First-principles data

compound	space group	theory	density of states within about 0.2 eV of the Fermi level [states/eV per atom]	mean Fermi velocity [10⁵ m/s]
PbBi	R-3m	TPSS	0.558	11.43